First-principles data

Task: estimate the DFT-r2SCAN result for lanthanum interstitial in hydrogenated silicon nitride glass (SiN:H), 20 at.% hydrogen (for q = +3, averaged over cells with only the lowest-energy site of each counted) (remark: the glass is a bond-switching model; the guest binds to a flaw of the glass in some cells).
Answer: Bader charge on the La atom 2.12 e and total spin moment M_tot 0 μ_B

Task: estimate the transition-state theory on rev-vdW-DF2//r2SCAN+rVV10 result for the etch step *IrF2 + *F → IrF3(g) (the Ir is an adatom, and takes F from the terrace) on Ir(111) at a terrace loading of 1.0 F/nm² (in-plane supercell area: 1.02 nm2) (remark: not checked against measurements; a higher saddle may lie on the way; the products lie above the transition state; the saddle may be that of another motion).
Answer: log10 of the rate constant for crossing the barrier (in s⁻¹) at 25 °C 9.8, log10 of the rate constant for crossing the barrier (in s⁻¹) at 250 °C 10.9 and log10 of the rate constant for crossing the barrier (in s⁻¹) at 600 °C 11.5

Q: What does DFT-PBEsol give for an ordered alloy with S on 1 of 8 As sites in GaAs (F-43m) (neutral Ga8As7S cell of symmetry F-43m, in tension along [111], other stresses relaxed)?
A: The true tensile stress at 12.8% strain is 9.47 GPa, the true tensile stress at 13.1% strain is 9.34 GPa, the true tensile stress at 13.4% strain is 9.25 GPa, the true tensile stress at 13.8% strain is 9.01 GPa and the true tensile stress at 15% strain is 8.79 GPa.

Task: estimate the scalar-relativistic PBE0 result for an isolated pair of neutral He and Ru atoms (lowest electronic state found, relative to the separate atoms) (remark: not checked against measurements).
Answer: pair potential V(r) at r = 1.3 Å 3.534 eV, pair potential V(r) at r = 1.4 Å 2.289 eV, pair potential V(r) at r = 1.5 Å 1.605 eV, pair potential V(r) at r = 1.6 Å 1.253 eV, pair potential V(r) at r = 1.8 Å 0.794 eV and pair potential V(r) at r = 2 Å 0.479 eV

Task: estimate the LAK on r2SCAN geometries result for an O atom (neighbours Ga at 1.82 Å (which has 4 O), Ga at 1.85 Å (5 O), Zn at 2.10 Å (5 O); 3.34 Å from the defect) at an O vacancy holding one H (charge +1; as H on metal; the missing O was bonded to 2 In and 2 Zn; nearest metals In at 2.1 Å, In at 2.3 Å, Zn at 2.5 Å, Zn at 3.1 Å and In at 3.7 Å) in In-Ga-Zn oxide (amorphous, 2:1:2 metal atomic ratio) (remark: such values missed their lab check; a learned potential made the glass).
Answer: ¹⁷O quadrupole coupling C_Q (eQV_zz/h) 3.62 MHz and EFG asymmetry parameter η 0.26

Task: estimate the DFT-HSE06 result for titanium in an interstitial position (Tiᵢ) in alpha-AlF₃ (R3̄c) (chemical potentials referenced to the elemental phases) (remark: a lower state may be missing; a hybrid suits this metal reservoir poorly; not checked against measurements).
Answer: ΔEf(q = -1) with the Fermi energy at the VBM 15.00 eV and ΔEf(q = -2) with the Fermi energy at the VBM 25.00 eV

Task: estimate the ωB97M-V/SMD//B3LYP-D4 result for the third intermediate in the aqueous cleavage of the Y-O bond of YCl2(H2O)-OY(OH)2(H2O) (a cluster model of Y2O3) by HF2⁻ (3 further explicit waters, etchant at 1 mol/L, a path on which the metal first binds the new group; at this point: with the bond whole and a new group other than water on the metal).
Answer: Wiberg bond order between the central Y and the leaving O 0.22, net atomic charge of the yttrium centre from intrinsic atomic orbitals 1.25 e and IAO atomic charge on the departing O atom -0.68 e

Q: What does DFT-r2SCAN give for an In atom (bonded to 6 O; 3.94 Å from the defect) at interstitial H (charge -1; as H on metal; nearest metals Zn at 1.6 Å, Zn at 1.8 Å, In at 2.7 Å, In at 2.7 Å and Zn at 3.2 Å) in InGaZnO₄ (amorphous) (remark: such values missed their lab check, which had only other elements; a learned potential made the glass; usually not the lowest form at this charge; includes a lasting rearrangement of the glass)?
A: The ¹¹⁵In C_Q is -114 MHz and the EFG asymmetry parameter η is 0.84.

Task: estimate the PBE0-D3(BJ)//ωB97X-D3(BJ) result for the gas-phase dissociative ionization e⁻ + SiH3(NHtBu) → SiH2(NHtBu)⁺ + H + 2 e⁻ (remark: not checked against measurements).
Answer: thermochemical onset at 0 K 9.89 eV

Q: What does CCSD(T)//ωB97X-D3(BJ) give for the gas-phase ion-pair formation e⁻ + GaMe3(CO) → GaMe3⁻ + CO⁺ + e⁻ (remark: not checked against measurements)?
A: The thermochemical onset at 0 K is 14.28 eV.

Task: estimate the DFT-r2SCAN result for an O atom (bonded to 1 In and 3 Zn; 3.93 Å from the defect) at interstitial H (charge -1; as H on metal; nearest metals In at 1.9 Å, In at 2.1 Å, In at 2.9 Å, In at 3.2 Å and In at 3.7 Å) in In-Ga-Zn oxide (amorphous, 3:1:1 metal atomic ratio) (remark: such values missed their lab check; a learned potential made the glass; usually not the lowest form at this charge; includes a lasting rearrangement of the glass).
Answer: ¹⁷O quadrupole coupling C_Q (eQV_zz/h) -3.20 MHz and EFG asymmetry parameter η 0.78

Q: What does ωB97X-D3(BJ) give for the homogeneous gas-phase protolytic reaction between TiBr₄ and CH₃OH producing Ti(CH₃O)Br₃ and HBr?
A: The length of the reacting Ti–Br bond in the first reactant is 2.30 angstrom, the BO_Mayer(Ti–Br) of the reacting bond in reactant 1 is 1.24, the Hirshfeld stockholder charge of the first reactant's titanium atom is 0.30 e, the length of the hydrogen–oxygen bond that reacts in the second reactant is 0.96 angstrom and the H–O Mayer bond order in the second reactant (reacting bond) is 0.98.

Task: estimate the LAK + Boltzmann transport with a constant relaxation time result for ScCuGe (P6̄2m) (relaxed using the r2SCAN functional) (remark: the same calculation in r2SCAN missed its lab check on Hall coefficients for a constant mean free path; the mean Hall coefficient's sign depends on the scattering that is assumed; so anisotropic that a polycrystal's value can lie far from the mean).
Answer: ordinary low-field Hall coefficient RH for B ∥ a at 295 K (negative for electrons) -10.8 ×10⁻¹⁰ m³/C, ordinary part of the weak-field Hall coefficient at 295 K for H//c (RH < 0 if electron-like) 45.5 ×10⁻¹⁰ m³/C and direction-averaged initial slope dρ_H/dB of the ordinary Hall resistivity at 295 K (negative if electron-like) 8.00 ×10⁻¹⁰ m³/C

Task: estimate the r2SCAN+rVV10 result for single Ta atom on freestanding InSe monolayer with one Se vacancy in the top Se layer (as adsorbed, bottom-side approach) (remark: this method missed its lab check).
Answer: height above the mid-plane of the sheet -2.91 angstrom

Q: What does r2SCAN with semicore states give for a Ga atom (bonded to 4 O at 1.82 to 1.86 Å) in In-Ga-Zn oxide (amorphous, 1:2:1 metal atomic ratio) (quenched structure 2, no defects) (remark: such values missed their lab check; a learned potential made the glass)?
A: The NQCC C_Q for Ga-71 is -16.8 MHz.

Q: What does r2SCAN+rVV10//rev-vdW-DF2 give for the reaction Ru(CH3)Cp(CO)2* → Ru(CH3)Cp(CO)* + CO* on Ru(0001) (remark: this method puts whole depositions too far uphill)?
A: The reaction energy at infinite separation of the adsorbed species is -0.58 eV.

Q: What does PBE0-D3(BJ)//ωB97X-D3(BJ) give for the reaction RhS(g) + e⁻ → Rh⁺(g) + S⁻(g) + e⁻ (remark: not checked against measurements; an atom's spin-orbit lowering may be too small)?
A: The thermochemical onset at 0 K is 9.01 eV.

Task: estimate the rev-vdW-DF2 result for Re-doped 2H-MoSe₂ monolayer (free-standing) with Re replacing Mo and a neighbouring adsorbed H atom.
Answer: favoured charge state q for EF in the middle of the gap 0.00 e

Q: What does DFT-r2SCAN give for boron- and yttrium-codoped wurtzite AlN, with 12.5% and 12.5% of cation sites occupied, respectively (fully relaxed, single Al₃₆B₆Y₆N₄₈ SQS)?
A: The static dielectric constant in the c-plane, strain-clamped is 9.90 and the static dielectric tensor component ε33 at fixed strain is 11.22.

Task: estimate the transition-state theory on r2SCAN+rVV10 result for the reaction Si-H + H2 → Si-H + H2 of one molecule with one Si-H bond in hydrogenated amorphous silicon, with 10% H (modelled as H12Si108) (at one 1.5 Å bond picked as typical, with the attacked Si bonded to H at 1.50, Si at 2.38, Si at 2.39 and Si at 2.41 Å, and the leaving H to 1 Si) (remark: not checked against measurements; a learned potential made the glass; other bonds change too; no tunnelling or back reaction).
Answer: log₁₀(k0/s⁻¹) at 25 °C, with the zero-point term absorbed into the prefactor k0 13.0, intrinsic rate constant at 400 °C with the molecule in place at the bond (log10 of the value in s⁻¹) -5.1, log₁₀(k0/s⁻¹) at 400 °C, with the zero-point term absorbed into the prefactor k0 12.3, intrinsic rate constant at 900 °C with the molecule in place at the bond (log10 of the value in s⁻¹) 2.0 and log₁₀(k0/s⁻¹) at 900 °C, with the zero-point term absorbed into the prefactor k0 12.0

Task: estimate the transition-state theory on optB88-vdW//r2SCAN+rVV10 result for the reaction Mo(NtBu)2(NMe2)* + H2 → MoH(NtBu)(NHtBu)(NMe2)* on amorphous Al₂O₃ surface with 7.2 OH groups per nm² after bis(tert-butylimido)bis(dimethylamido)molybdenum reacts with O-H* to form O-Mo(NtBu)2(NMe2)* and release dimethylamine (2.22 nm² supercell, gas pressure 10 Pa) (remark: not checked against measurements; one patch of a glass that a learned potential made; the precursor's own reaction is doubtful; the slab has a lower form; with estimated vibrations).
Answer: log10 of the forward rate constant from the adsorbed state (s⁻¹) at 250 °C -5.1

Q: What does ωB97M-V//ωB97X-D3(BJ) give for the gas-phase dissociative ionization e⁻ + HfCl3(Me-amd) → HfCl2(Me-amd)⁺ + Cl + 2 e⁻ (Me-amd: N,N'-dimethylacetamidinato) (remark: not checked against measurements)?
A: The thermochemical onset at 0 K is 10.66 eV.

Task: estimate the RPBE result for O diffusion along the coincidence interface of Rh(111) with Al-terminated α-Al2O3(0001) (3:1 coincidence cell, rotation angle 30°, Al₂O₃ strained by -2.2% and -2.2%) (remark: the same calculation in r2SCAN missed its lab check; an idealized interface; the cell's two interfaces act on each other across the thin layer).
Answer: energy penalty for substitutional occupancy by O relative to its most stable state there 0.15 eV and energy of interstitial O above the most favourable O configuration there 0.00 eV

Q: What does DFT-r2SCAN give for magnesium- and titanium-codoped wurtzite GaN, with 8.33% and 8.33% of cation sites occupied, respectively ((0001) film, +2% biaxial strain, one Ga₄₀Mg₄Ti₄N₄₈ SQS, single-domain) (remark: the same calculation in r2SCAN+rVV10 missed its lab check)?
A: The d33,f (clamped film, out-of-plane) is 4.25 pm/V.